crystal, symmetry, system, functional, result
monoclinic Pd5Se(010) surface, "C2/m, monoclinic", film 6.5 angstroms in thickness, HISS, calculated Eg 0.00 eV
W3Mo5N4, Pmm2, "neutral N vacancy (site 2 of 4), 24-atom cell", PBEsol, "near-Fermi-level density of states (DOS, window half-width ≈ 0.4 eV) 0.569 states/eV per atom"